First-principles data

Formula & Symmetry & Theory & Calculated VBM–CBM gap [eV] & observed \\
\hline
In4GaP5 & I-4, No. 82 & AM05 & 0.77 & Ga0.2In0.8P (alloy, F-43m): band gap 1.54 eV (single crystal, 300 K, direct, absorption) \\